When C7H10CuF6NS2 (C2/c) is calculated with r²SCAN+rVV10, the m* of holes at 18° from the normal to (001) is 9.2 m0, the hole eff. mass (18° from a) is 20 m0 and the hole mass along the b-axis is 27 m0.
We ran DFT-r2SCAN on Ga2MoO6 (P42/mnm) and found that its valence-band hole effective mass within the ab plane is 1.6 m0 and its hole mass parallel to the c-axis is 2.3 m0.
When BaLaAuSe3 (Cmcm) is calculated with r²SCAN+rVV10, the hole effective mass along a is 0.36 m0, the hole mass parallel to the c-axis is 1.2 m0 and the hole mass along the b-axis is 1.3 m0.
We ran DFT-r2SCAN on In2(HPO3)3 (P63/m) and found that its valence-band hole effective mass within the ab plane is 37 m0 and its hole mass parallel to the c-axis is 20 m0.
When CsNa(BH4)2 (R-3m) is calculated with DFT-r2SCAN, the valence-band hole effective mass within the ab plane is 4.0 m0 and the hole mass parallel to the c-axis is 5.6 m0.
When Cs4InAsCl12 (P4/mmm) is calculated with r²SCAN+rVV10, the valence-band hole effective mass within the ab plane is 1.7 m0.
When C8H12O5 (P-1) is calculated with r²SCAN+rVV10, the mh* at 2° from [110] is 4.2 m0 and the mh* at 5° from [1−10] is 40 m0.
When NaSr3Sb2H (Immm) is calculated with r²SCAN+rVV10, the hole effective mass along a is 0.14 m0 and the hole mass along the b-axis is 1.5 m0.